{"compound": "Hf₃S₈Zr", "space_group": "Pm, #6", "method": "DFT (LDA)", "remark": "doubtful: it includes the strain energy of another functional's geometry", "formation enthalpy [eV atom⁻¹]": -1.68}
{"compound": "FLaO₃Se", "space_group": "P1̄, #2", "method": "evGW0@r2SCAN", "calculated band gap E_g [eV]": 7.46}
{"compound": "CoLuOP", "space_group": "P4/nmm, #129", "system": "+1.5% equibiaxial strain in (001)", "method": "DFT (LDA)", "near-Fermi-level density of states (DOS, window half-width ≈ 0.2 eV) [states/eV per atom]": 0.408, "spin polarization P close to the Fermi level [%]": -9.74, "highest spin moment of any atom [μ_B]": 0.397}
{"compound": "Hf₂S₃Se₃Sn", "space_group": "P3m1, #156", "method": "rVV10", "formation enthalpy [eV atom⁻¹]": -1.09}
{"compound": "Mg₂SrY", "space_group": "Fm3̄m, #225", "method": "DFT-HSE06", "frequency of the lowest Γ-point optical mode (negative values denote imaginary frequencies) [cm-1]": 118.5}
{"compound": "LuMg₂NbO₆", "space_group": "R3, #146", "method": "r2SCAN+D3(BJ)", "direction-averaged optical dielectric constant": 4.095, "static refractive index n(0) averaged over directions": 2.024, "birefringence n_∥ − n_⊥ relative to the optic axis": -0.037}
{"compound": "GaZr₃", "space_group": "P6₃/mmc, #194", "method": "MS1", "near-Fermi-level density of states (DOS, window half-width ≈ 0.2 eV) [states/eV per atom]": 0.880}
{"compound": "InMgScSi", "space_group": "Pmmm, #47", "method": "HSE12s", "remark": "without LO-TO splitting", "highest-frequency Γ mode without LO–TO splitting [cm-1]": 295}
{"compound": "MgNb2Ni3", "space_group": "P4/mmm", "system": "-0.8% biaxial strain in the (001) plane", "method": "PET-OMAD-S (machine-learned potential)", "frequency of the lowest Γ-point optical mode (negative values denote imaginary frequencies) [cm-1]": 88.61}
{"compound": "Ba₂HSb", "space_group": "P4/nmm, #129", "method": "TASK", "electron effective mass m* [m_e]": 0.29}
{"compound": "InTaO₄ (indium orthotantalate)", "space_group": "Cmmm, #65", "system": "+3% equibiaxial strain in (001)", "method": "DFT-r2SCAN", "strain-induced change in total energy [meV per atom]": 21.63, "average in-plane stress (σ_xx + σ_yy)/2 (tensile > 0) [GPa]": 9.267}
{"compound": "NbRh₆V", "space_group": "P4/mmm, #123", "method": "PET-MAD-S 1.6 (machine-learned potential)", "B_0 [GPa]": 236}
{"compound": "AgH₆RhZn", "space_group": "F4̄3m, #216", "method": "optB88-vdW", "harmonic mean of the directional hole effective masses [m_e]": 0.839}
{"compound": "KGaH2", "space_group": "Cmcm", "method": "RS-DDH", "calculated band gap E_g [eV]": 2.14}
{"compound": "monoclinic Cu₂S₃Si", "system": "uniaxial strain ∥ [001]: +3.6%, transverse dimensions constant", "method": "DFT-r2SCAN", "average nearest-neighbor distance ⟨d_NN⟩ [Å]": 2.193, "minimum distance from S to its nearest neighbors [Å]": 2.107, "maximum distance from S to its first-shell neighbors [Å]": 2.362}
{"compound": "Nb2AsP", "space_group": "Pmc21", "method": "PET-OMAD-S (machine-learned potential)", "formation enthalpy [eV atom⁻¹]": -0.78}